DFT results

Within r2SCAN+rVV10, Cs2VO3F (space group Cm) is found to have a V/N of 21.0 Å³ per atom. Within r2SCAN, NpB6 (space group Pm-3m) is found to have a V/N of 9.9 Å³ per atom.